reaction Rh(acac)(cod)* → Rh(CH3C(O)CHC(CH2)O)(cod)* + H* on Rh(111) precovered with 1.3 acac per nm², 1.57 nm² cell, acac: acetylacetonate, cod: 1,5-cyclooctadiene; RPBE//rev-vdW-DF2; ΔΔE_TS (covered − clean, each vs. gas phase) 0.97 eV
reaction Ru(EtCp)(dmpd)* → Ru(CH3C(CH)CHC(CH2)CH3)(EtCp)* + H* on Ru(0001) precovered with 1.3 dmpd per nm², 1.59 nm² cell, dmpd: 2,4-dimethylpentadienyl; optB88-vdW//rev-vdW-DF2 (remark: the same calculation in rev-vdW-DF2 missed its lab check on clean surfaces' barriers; it binds differently on the clean surface); ΔΔE_TS (covered − clean, each vs. gas phase) 0.50 eV
dissociation step *Mo(C6H6)(CO)3 → *Mo(CO)3 + *C6H6 on O/Mo(110) with 11.4 O atoms per nm² already on the surface, slab cell with a surface area of 1.75 nm²; optB88-vdW//rev-vdW-DF2 (remark: the same calculation in rev-vdW-DF2 missed its lab check on clean surfaces' barriers; the layer has a lower arrangement that the search missed; the surface itself rearranges; the layer rearranges into a higher form than its reference, and a lower one may exist; only an estimate, as no saddle converged; the clean surface's cell may differ in width; the clean surface's value is doubtful); ΔΔE_TS (covered − clean, each vs. gas phase) 4.63 eV
ALD surface step H2O* + F* → HF* + OH* on Ir(111) with 13.6 nm⁻² of preadsorbed F, slab cell with a surface area of 1.03 nm²; rev-vdW-DF2 (remark: this method missed its lab check on clean surfaces' barriers; the clean surface's value is doubtful; the barrier may be too low, as DFT didn't follow the whole path); ΔΔE_TS (covered − clean, each vs. gas phase) -1.06 eV
reaction MoO2Br2* + Si* → MoO2Br* + SiBr* on Si-terminated tetragonal MoSi2(112) precovered with 12.1 O per nm², slab cell with a surface area of 1.24 nm²; rev-vdW-DF2 (remark: this method missed its lab check on clean surfaces' barriers; the layer has a lower arrangement that the search missed; the barrier may be too high, as the path starts above the reactants' lowest state; the saddle has no imaginary mode on a rigid slab; the surface itself rearranges; the layer rearranges into a higher form than its reference, and a lower one may exist; may include a further rebuilding of the surface; the clean surface was searched harder than the layer; it binds differently on the clean surface); ΔΔE_TS (covered − clean, each vs. gas phase) 4.51 eV